Calculated properties

* SnVI4 (C2/m, monoclinic): r2SCAN+U+rVV10 distance to the convex hull 27 meV/atom, ρ_calc 5.06 g cm⁻³, energy of formation including the spin-orbit interaction -0.602 eV per atom